When Ni in an interstitial position in stibnite antimony trisulfide is calculated with DD-RSH-CAM (remark: this charge state isn't settled), the nearest-neighbour Ni–S distance, charge state +3 is 2.38 Å, the nearest-neighbour Ni–S distance, charge state +2 is 2.36 Å, the nearest-neighbour Ni–S distance, charge state +1 is 2.29 Å and the nearest-neighbour Ni–S distance, charge state -1 is 2.33 Å.